| Formula | Space group | Functional | Result |
|---|---|---|---|
| Sb2Se | #12 | r2SCAN+rVV10 | reflectance trough wavelength 600 nm; dip reflectance 53 % |
| Rb3MnF7 | P4/mbm | r2SCAN+U | B/G ratio 2.21; longitudinal wave speed cL 3.53 km/s; shear wave velocity 1.87 km/s; average sound velocity 2.09 km/s; Debye characteristic temperature 242 K; theoretical minimum κL 0.61 W/(m·K) |
| CsLa3CCl6 | C2/m | r2SCAN+SOC | SOC-corrected r2SCAN band gap 0.35 eV |
| InMoO4 | #15 | r2SCAN+U | electron DOS mass mde 6.8 m0; effective conduction band density of states (300 K) 4.5e+20 cm^-3; CB1–CB2 separation within the CBM spin channel 0.14 eV; effective mass (holes) 4.0 m0; density of states effective mass of holes 7.3 m0; effective density of states in the valence band at room temperature 4.9e+20 cm^-3 |